{"formula": "CaGa2O4", "sg": "Pna21, #33", "xc": "r2SCAN", "cohesion energy [eV per atom]": 5.19}
{"formula": "farringtonite Mg3(PO4)2", "case": "structure from r2SCAN relaxation", "xc": "RPA", "cohesion energy [eV per atom]": 5.22}
{"formula": "K3GdF6", "sg": "P21/c", "xc": "r2SCAN", "cohesion energy [eV per atom]": 4.71}
{"formula": "Ni2HfGa", "sg": "Fm-3m", "xc": "r2SCAN", "cohesion energy [eV per atom]": 5.19}